Computed values

AuAl2 (Fm-3m) (0.2 at.% excess Al) was studied in PBEsol + dilute-defect thermodynamics (remark: the same calculation in r2SCAN missed its lab check on diffusion in compounds), where its apparent activation energy for diffusion by the Al vacancy mechanism at 300 °C, including vacancy formation and migration equals 3.04 eV, its apparent activation energy for diffusion by the Au vacancy mechanism at 300 °C, including vacancy formation and migration equals 2.91 eV, its apparent diffusion activation energy at 300 °C, Al antisite–vacancy complex mechanism, formation plus migration equals 2.48 eV, its apparent diffusion activation energy at 300 °C, Au antisite–vacancy complex mechanism, formation plus migration equals 5.54 eV, its Q_eff (300 °C, Al interstitial, formation + migration) equals 1.94 eV and its Q_eff (300 °C, Au interstitial, formation + migration) equals 3.50 eV.
Within r²SCAN, polar orthorhombic (Pca21) HfO2 with Be on 6.25% of the cation sites and compensating vacancies on 3.12% of the O sites (stress-free, one quasi-random Hf30Be2O62 cell) is found to have an average clamped static dielectric constant of 21.7, a long-axis (a) static dielectric constant, strain-clamped of 18.7, a constant-strain static dielectric constant, b-axis component of 23.0 and a static dielectric constant along the polar c axis at fixed strain of 23.3.
The band of the antisymmetric deformation of GeH3 bonded to Ge (mixed with the antisymmetric deformation of GeH3 bonded to Si; 3 modes per cell) at the reacting site after the step Ge2H6(g) → GeH3* + GeH3* (at neighbouring atoms of two dimers in one row (bare Si and bare Ge)) on otherwise H-covered Si(001)-2×1 (2.4 nm² cell) was studied in r2SCAN+rVV10 (remark: the product may have lower forms), where its contribution of the assigned motion to the band equals 64 %.
The reaction Si2H6(g) → SiH3* + SiH3* (dissociative adsorption; SiH3 goes to the Si atom and SiH3 to the Ge atom) at the two atoms of one dimer (bare Si and bare Ge) on Si(001)-(2×1):H surface, apart from the reacting sites (2.36 nm² simulation cell) was studied in HSE06-D3(BJ)//r2SCAN+rVV10 (remark: r2SCAN+rVV10 missed its lab check on barriers), where its transition-state energy relative to the adsorbed state equals 0.57 eV, its transition-state energy relative to the separated reactants equals -0.13 eV, its reverse barrier height Eb,rev equals 2.47 eV and its overall reaction barrier, maximum energy rise from any state to a subsequent state equals 0.57 eV.
Al(CH₃O)Cl adsorbed on the Al-terminated Al₃Ta(110) surface was studied in rev-vdW-DF2, where its net Bader charge of the adsorbate equals -0.40 e, its work-function difference between the surface with and without the adsorbate, one adsorbate per 1.4 nm² equals -0.06 eV and its highest harmonic wavenumber of the adsorbate equals 3037 cm-1.
Within CCSD(T)//ωB97X-D3(BJ), the gas-phase dissociative ionization e⁻ + GeMe(SiH3) → Ge(SiH3)⁺ + CH3 + 2 e⁻ (remark: not checked against measurements) is found to have a 0 K thermochemical limit for the reaction of 10.17 eV.
the gas-phase dissociative ionization e⁻ + PH(NHMe)2 → PH(NHMe) + NHMe⁺ (rearranged) + 2 e⁻ was studied in ωB97M-V//ωB97X-D3(BJ) (remark: not checked against measurements), where its 0 K thermochemical limit for the reaction equals 9.10 eV.
aqueous Si-Br bond breaking on post-halogen-etch Si (SiH(SiH₃)₂-Br cluster) with HF as the attacking species (reactants plus 3 explicit H2O, etchant conc. 1 M, direct non-adduct route) was studied in ωB97M-V/C-PCM//B3LYP-D4 (remark: this method missed its lab check; rough, as its top isn't a saddle), where its Δ‡G at 25 °C (greatest increase from the reactants or any preceding local minimum) equals 30.9 kJ mol⁻¹ and its per-bond log10 TST rate (rate in s⁻¹) for 1 M etchant at T = 25 °C equals 7.4.